Compound; Symmetry; Functional; Optical reflectivity R at 450 nm [%]; Optical reflectivity R at 550 nm [%]; Optical reflectivity R at 633 nm [%]; Optical reflectivity R at 650 nm [%]
PtRhNi6; P4/mmm, no. 123; r2SCAN; 70; 70; 70; 70